{"formula": "orthorhombic Fe₂Co₅Si", "sg": "Pbam, orthorhombic", "case": "(100) slab, 4.8 Å slab", "xc": "PET-OMat-S (machine-learned potential)", "specific surface energy [J m⁻²]": 2.48}
{"formula": "orthorhombic CoTeMoO₆", "sg": "P2₁2₁2, orthorhombic", "case": "freestanding sheet, 2 ML", "xc": "HISS", "remark": "not the ground state", "m_e* [mₑ]": 0.99}
{"formula": "Au3Cu", "sg": "R-3m", "case": "(11-20) surface, 8.5 Å film", "xc": "r2SCAN meta-GGA", "calculated band gap [eV]": 0.00, "measured": "bulk Au3Cu (ordered L1_2, Pm-3m): band gap = 0 eV (metallic, no gap)"}
{"formula": "trigonal Zr₄TiNbN₆", "sg": "P3m1, trigonal", "case": "neutral Nb_{Zr} center (site 4 of 4), supercell of 48 atoms", "xc": "r2SCAN meta-GGA", "average nearest-neighbor outward relaxation at the defect site [Å]": 0.008}
{"formula": "MoRuCoSi3", "sg": "R3m", "case": "Mn substituting for Mo (4-fold site), 1 in 6", "xc": "r²SCAN+rVV10", "near-Fermi-level density of states (DOS, window half-width ≈ 0.4 eV) [states/eV per atom]": 0.336}
{"formula": "Pr₂Pt₂In", "case": "(100)-oriented film, approximately 8 Å thick", "xc": "GGA-PBEsol", "unit-cell parameter a [Å]": 3.755, "b [Å]": 7.705, "mean nearest-neighbor separation [Å]": 2.857, "height difference Δz between the highest and lowest atoms [Å]": 6.377}
{"formula": "tetragonal NaAlSi", "sg": "P4/nmm, tetragonal", "case": "Ga_{Si} center, 1 of 8 replaced", "xc": "DFT-LDA", "near-Fermi-level density of states (DOS, window half-width ≈ 0.4 eV) [states/eV per atom]": 0.165}
{"formula": "orthorhombic CsMg₃CdAs₃", "sg": "Pmm2, orthorhombic", "case": "neutral v_{Mg} center (site 1 of 3), 32-atom simulation cell, with respect to the elemental phases", "xc": "r²SCAN+SOC", "remark": "doubtful: it includes the strain energy of another functional's geometry", "E_form [eV]": 3.22}
{"formula": "tetragonal RuRh₄Al₅", "sg": "P4/mmm, tetragonal", "xc": "optPBE-vdW", "near-Fermi-level density of states (DOS, window half-width ≈ 0.2 eV) [states/eV per atom]": 0.228}
{"formula": "monoclinic VSn₃S₃Se₅", "sg": "Pm, monoclinic", "case": "freestanding sheet, 2 ML", "xc": "HSE06+D3(BJ)", "remark": "doubtful: the cells may be in different spin or electronic states, so their differences needn't come from the stated change", "highest spin moment of any atom [Bohr magnetons]": 1.209}
{"formula": "orthorhombic LaZr₂NiN₄", "sg": "Cmcm, orthorhombic", "case": "Co_{Ni} center, 1 of 4 replaced", "xc": "r2SCAN meta-GGA", "substitutional energy [eV]": -0.25}
{"formula": "VNbMo2O10", "sg": "P4mm", "case": "neutral H interstitial, 28-atom cell, from the pure elements", "xc": "HSE06 hybrid DFT", "remark": "doubtful: it includes the strain energy of another functional's geometry", "E_form [eV]": 1.32}